Calculated properties

compound & system & method & remark & result \\
\hline
bare Co(0001) substrate & ordered monolayer of the carboxylic acid C12H24O2 (R-COOH → RCOO* + ½ H2, R = undecyl), 4.76 molecules per nm², 1 per cell & optB88-vdW on rev-vdW-DF2 geometries & not checked against measurements & monolayer formation energy per molecule from the uncoated substrate and the vapor (negative values favorable) -2.38 eV \\
conversion of adsorbed WO2Cl2 and adsorbed zinc into adsorbed WO2Cl and adsorbed ZnCl on W(110) & - & rev-vdW-DF2 & this method missed its lab check; a pose with a barely broken bond is lower; only an estimate, as no saddle converged & energy barrier measured from the isolated adsorbed reactants 0.23 eV \\
electron-impact dissociative attachment of ScHCl2 gas forming ScHCl and Cl⁻ & - & CCSD(T)//ωB97X-D3(BJ) & not checked against measurements & thermodynamic threshold (T = 0 K) 1.82 eV \\
solid Nb(acac)(OMe)4 & molecular crystal, space group Pbca, 8 formula units per primitive cell, hypothetical packing copied from the Ta analogue & rev-vdW-DF2 & - & ρ_calc 1.685 g/cc; smallest lattice constant 7.321 Å; length of the second-longest crystallographic axis 14.222 Å; longest unit-cell edge 23.942 Å \\
gas-phase reaction Si(CH3)3(OCH3) + Si(OOH)(OSiH3)3 → Si(CH3)3(OOSi(OSiH3)3) + CH3OH & second reactant: a molecular model of a hydroperoxide; surface modeled: silica & ωB97M-V//ωB97X-D3(BJ) & not checked against measurements & Δ‡H at 298 K (singlet PES, referenced to separated reactants) 76.2 kJ/mol \\
the gas-phase ion-pair formation e⁻ + ZnCpCl → ZnCp⁺ + Cl⁻ + e⁻ & - & r²SCAN-D4//ωB97X-D3(BJ) & not checked against measurements & thermodynamic threshold (T = 0 K) 8.50 eV \\
surface reaction between Al(CH3)3* and MoO2Br2* giving Al(CH3)3Br* and MoO2Br* on molybdenum (110) & - & r²SCAN+rVV10//rev-vdW-DF2 & this method puts whole depositions too far uphill; an adsorbate has partly split; a pose with a barely broken bond is lower & ΔE_rxn (species adsorbed separately) 1.16 eV \\
wurtzite Al0.67Sc0.33N alloyed with Zn and Si at 2.08% and 2.08% of the cation sites, respectively & stress-free, one quasi-random Al30Sc16SiZnN48 cell & r²SCAN+rVV10 & - & mean Born effective charge of aluminum at right angles to the c axis 2.65 e; average Born effective charge of Al along the c axis 2.78 e; mean Born effective charge of scandium at right angles to the c axis 2.98 e; average Born effective charge of Sc along the c axis 3.25 e; mean Born effective charge of zinc at right angles to the c axis 1.76 e; average Born effective charge of Zn along the c axis 1.87 e \\